Simulation summary

tetragonal WSi2 in I4/mmm, C11b structure, in uniaxial strain normal to (001), lateral lattice held / r2SCAN meta-GGA (remark: past the first instability in r2SCAN) / lowest vibrational frequency of a small supercell strained 12% in tension (rigid translations removed, imaginary shown as negative) -1.78 THz
cubic Al in Fm-3m, in shear on (110) along [1-10], other stresses relaxed / r2SCAN meta-GGA (remark: past the first instability in r2SCAN) / lowest vibrational frequency of a small supercell strained 20% in shear (rigid translations removed, imaginary shown as negative) -0.80 THz